Simulation summary

Q: What does harmonic transition-state theory on RPBE//rev-vdW-DF2 give for the reaction Ti(CH3)2Cp2* → Ti(CH3)2(Cp)* + (Cp)* on Si/Ti-terminated Ti5Si3(0001) (remark: the program warned about an electronic state; the path may rise further; only an estimate, as no saddle converged)?
A: The log10 of the forward rate constant in s⁻¹ at 200 °C is 8.4, the log10 of the forward rate constant in s⁻¹ at 300 °C is 9.2, the log10 of the forward rate constant in s⁻¹ at 400 °C is 9.7, the log10 kb (s⁻¹ per site, unit coverages) at 300 °C is -4.5 and the log10 of the fraction of gas-phase collisions with the surface that lead to reaction at 300 °C is -7.7.